Calculated properties

GGA-PBEsol gives Ge$_{2}$CTe$_{6}$ (space group C222, orthorhombic) a formation enthalpy of 0.57 eV atom⁻¹. GGA-PBE gives YCo2Ge2 (space group I4/mmm) a density of states N(E) averaged over approximately E$_{F}$ ± 0.2 eV of 0.655 states/eV per atom.